Simulation summary

IrAu7 (Fm-3m) was studied in DFT (r2SCAN), where its shear modulus of elasticity equals 19 GPa and its Young's modulus of elasticity equals 55 GPa. Within DFT (r2SCAN), Ir2CaSi2 (#139) is found to have a shear modulus of elasticity of 101 GPa and a Young's modulus of elasticity of 247 GPa. AgMn3 (#221) was studied in DFT (r2SCAN), where its shear modulus of elasticity equals 42 GPa and its Young's modulus of elasticity equals 108 GPa. Within r²SCAN+rVV10, AlBa3Sb3 (#64) is found to have a shear modulus of elasticity of 18 GPa and a Young's modulus of elasticity of 45 GPa. Within DFT (r2SCAN), AgCsO (#139) is found to have a shear modulus of elasticity of 9 GPa and a Young's modulus of elasticity of 25 GPa. Within DFT (r2SCAN), Hf2Te (#194) is found to have a shear modulus of elasticity of 66 GPa and a Young's modulus of elasticity of 165 GPa. Within DFT (PBEsol), AlTc2 (#139) is found to have a shear modulus of elasticity of 133 GPa and a Young's modulus of elasticity of 337 GPa. Y3Pd20P6 (Fm-3m) was studied in DFT (r2SCAN), where its shear modulus of elasticity equals 39 GPa and its Young's modulus of elasticity equals 109 GPa. Within r²SCAN+U, VSb2O5 (Pnma) is found to have a shear modulus of elasticity of 25 GPa and a Young's modulus of elasticity of 57 GPa. Within DFT (r2SCAN), spinel CrLiGeO4 (#74) is found to have a shear modulus of elasticity of 88 GPa and a Young's modulus of elasticity of 220 GPa. Within DFT (r2SCAN), ordered YMg1.5Zn1.5 (#160) is found to have a shear modulus of elasticity of 37 GPa and a Young's modulus of elasticity of 91 GPa. Measurements on YMg1.5Zn1.5 (W phase, Fm-3m) find a Young's modulus of 56 GPa (phase within cast Mg-Zn-Y-Mn alloy, 5 mN load, nanoindentation). V2Mg2BaO8 (#142) was studied in r²SCAN+U, where its shear modulus of elasticity equals 54 GPa and its Young's modulus of elasticity equals 135 GPa.